First-principles data

crystal & space group & case & functional & remark & result \\
\hline
HfO2 & Pca21 & Y on Hf's site next to a vacancy of O, charge 0, spin 1/2, on the O site with 3 Hf at a mean 2.10 Å, about C1 symmetry, nucleus: O with 4 Hf at 2.09 to 2.33 Å, 2.2 Å from the atom with the most spin & HSE06 & the electron may be partly the host's own; the sign means little, as η is near 1 & oxygen-17 quadrupole coupling constant (QCC) 0.96 MHz; EFG asymmetry (V_xx − V_yy)/V_zz 0.99 \\
magnesium oxide (MgO) & - & substitutional Nb impurity at the Mg site, charge +1, spin 1, about D4h symmetry, nucleus: O with 5 Mg at 2.06 to 2.13 Å and 1 Nb at 2.18 Å, 2.18 Å from the atom with the most spin, mean of 2 alike & r²SCAN on HSE06 geometries & - & oxygen-17 quadrupole coupling constant (QCC) -0.98 MHz; N↑ − N↓ in the atom's Voronoi cell 0.101 electrons \\
monoclinic zirconia & P2_1/c & O self-interstitial complexed with a substitutional Ta impurity at the Zr site, charge 0, spin 1/2, about C1 symmetry, nucleus: O with 3 Zr at 2.06 to 2.12 Å, 4.4 Å from the atom with the most spin & r²SCAN on HSE06 geometries & this charge is never the stable one & oxygen-17 quadrupole coupling constant (QCC) -0.68 MHz; N↑ − N↓ in the atom's Voronoi cell 0.021 electrons \\
Si2N2O & Cmc21 & N on O's site next to O on N's site, charge -1, spin 1/2, about C1 symmetry, nucleus: O with 2 Si at 1.62 Å, 3.5 Å from the atom with the most spin & r²SCAN on HSE06 geometries & this charge is never the stable one & oxygen-17 quadrupole coupling constant (QCC) -5.22 MHz; N↑ − N↓ in the atom's Voronoi cell 0.037 electrons \\
theta-alumina & - & O vacancy complexed with a substitutional Si impurity at the Al site, charge 0, spin 1/2, on the Al site with 4 O at a mean 1.77 Å and the O site with 3 Al at a mean 1.79 Å, about C1 symmetry, nucleus: O with 1 Si at 1.70 Å and 2 Al at 1.88 to 1.94 Å, 4.27 Å from the atom with the most spin & r²SCAN on HSE06 geometries & the sign means little, as η is near 1 & oxygen-17 quadrupole coupling constant (QCC) -3.19 MHz \\
α-quartz silica & - & K at an interstitial site complexed with a substitutional C impurity at the O site, charge +1, spin 1, about C1 symmetry, nucleus: O with 2 Si at 1.61 to 1.62 Å, 2.71 Å from the atom with the most spin & r²SCAN on HSE06 geometries & - & oxygen-17 quadrupole coupling constant (QCC) -5.18 MHz; N↑ − N↓ in the atom's Voronoi cell 0.047 electrons \\
HfZrO4 & Pc & Al on Zr's site next to W on Hf's site, polar orthorhombic phase, Hf and Zr in alternate (001) planes, charge -2, spin 3/2, about C1 symmetry, nucleus: O with 1 Hf at 2.03 Å and 2 Zr at 2.03 to 2.14 Å, 2.89 Å from the atom with the most spin & r²SCAN on HSE06 geometries & the sign means little, as η is near 1 & oxygen-17 quadrupole coupling constant (QCC) 0.78 MHz \\
hafnium silicate (HfSiO4) & I4_1/amd & substitutional F impurity at the O site complexed with a substitutional Al impurity at the Si site, charge +1, spin 1/2, about C1 symmetry, nucleus: O with 1 Si at 1.63 Å and 2 Hf at 2.11 to 2.31 Å, 2.76 Å from the atom with the most spin & r²SCAN on HSE06 geometries & - & oxygen-17 quadrupole coupling constant (QCC) 2.56 MHz; N↑ − N↓ in the atom's Voronoi cell 0.044 electrons \\
beta-gallium oxide & C2/m & substitutional Hf impurity at the Ga site complexed with a substitutional Fe impurity at the Ga site, charge +1, spin 5/2, on the Ga site with 6 O at a mean 2.00 Å and the Ga site with 6 O at a mean 2.00 Å, about C1 symmetry, nucleus: O with 3 Ga at 1.87 to 2.09 Å and 1 Fe at 2.05 Å, 2.05 Å from the atom with the most spin & r²SCAN on HSE06 geometries & - & oxygen-17 quadrupole coupling constant (QCC) -2.45 MHz; N↑ − N↓ in the atom's Voronoi cell 0.101 electrons \\
zinc oxide (ZnO) & - & substitutional Ir impurity at the Zn site, charge +1, spin 1, about Cs symmetry, nucleus: O with 3 Zn at 1.96 to 1.99 Å and 1 Ir at 2.14 Å, 2.14 Å from the atom with the most spin & r²SCAN on HSE06 geometries & - & oxygen-17 quadrupole coupling constant (QCC) 2.24 MHz; N↑ − N↓ in the atom's Voronoi cell 0.204 electrons \\
anatase (titanium dioxide) & - & substitutional F impurity at the O site complexed with a substitutional Al impurity at the Ti site, charge +1, spin 1/2, about C1 symmetry, nucleus: O with 3 Ti at 1.92 to 1.99 Å, 2.73 Å from the atom with the most spin & r²SCAN on HSE06 geometries & a lower, rearranged state exists & oxygen-17 quadrupole coupling constant (QCC) -1.00 MHz; N↑ − N↓ in the atom's Voronoi cell 0.046 electrons \\
A-lanthanum oxide & - & O vacancy complexed with a substitutional Zr impurity at the La site, charge 0, spin 1/2, on the O site with 4 La at a mean 2.39 Å, about Cs symmetry, nucleus: O with 1 Zr at 2.06 Å and 3 La at 2.37 to 2.46 Å, 2.06 Å from the atom with the most spin, mean of 2 alike & PBEsol on HSE06 geometries & this charge is never the stable one; the sign means little, as η is near 1 & oxygen-17 quadrupole coupling constant (QCC) -0.64 MHz \\
cubic yttrium oxide & Ia-3 & substitutional Bi impurity at the Y site, charge -1, spin 1/2, on the Y site with 6 O at a mean 2.28 Å, about C3 symmetry, nucleus: O with 4 Y at 2.25 to 2.33 Å, 4.44 Å from the atom with the most spin, mean of 3 alike & r²SCAN on HSE06 geometries & this charge is never the stable one & oxygen-17 quadrupole coupling constant (QCC) -0.87 MHz; N↑ − N↓ in the atom's Voronoi cell 0.002 electrons \\
zircon (ZrSiO4) & - & O vacancy complexed with a substitutional N impurity at the O site, charge +2, spin 1/2, about Cs symmetry, nucleus: O with 1 Si at 1.63 Å and 2 Zr at 2.15 to 2.29 Å, 2.89 Å from the atom with the most spin, mean of 2 alike & r²SCAN on HSE06 geometries & - & oxygen-17 quadrupole coupling constant (QCC) -2.85 MHz; N↑ − N↓ in the atom's Voronoi cell 0.012 electrons \\